compound, symmetry, case, method, calculated band gap [eV], measured
ZrSn₃O₆, P4/mmm, -, LDA, 1.7, -
WMo3SeTe7, -, "sheet, +1.5% biaxial strain in its plane", GGA-PBE, 0.0, -
CaH₂O₂, -, sheet, HSE06@PBE, 5.4, -
CrTaTe4, P2/m, spins alternating (100) planes, rev-vdW-DF2, 0.0, -
HgZnSn₂O₆, R3, -, PBE0@PBE, 2.7, -
Ge₃Si₂, R3m, -, HSE, 1.0, "Si0.4Ge0.6 (alloy, amorphous): optical gap 1.41 eV (film, hydrogenated alloy)"
Mg₂ZnO₃, P3̄m1, "-3% uniaxial strain along [0001], other dimensions held", GLLB-SC, 5.9, -
TiTa₂NbC₄, Cmmm, "+1.6% biaxial strain in the (001) plane, other dimensions held", r²SCAN, 0.0, -
gamma-tellurium(IV) oxide, -, +0.8% uniaxial strain along [100], GGA-PBE, 2.9, unstrained TeO2 (P41212): optical gap 3.5 eV
body-centered cubic gold, -, -, PBE+rVV10L, 0.0, "Au (Fm-3m): band gap 0 eV (a metal, no gap)"
Sc₃InAl₂N₆, C2, -3% uniaxial strain along [001], r2SCAN+rVV10, 1.5, -
Zn₅S₂SeTe₂, Imm2, -, HSE06@PBE, 1.8, -
YSc₂InN₄, I4/mmm, "+2.25% uniaxial strain along [100], other dimensions held", GGA-PBEsol, 0.6, -
Pt₂Al₃, P3̄m1, -, AM05, 0.0, -
Cs2AgAuCl6, Fm-3m, -, vdW-DF2, 0.0, -
TaVO₅, P2/m, -, GGA-PBEsol, 0.6, -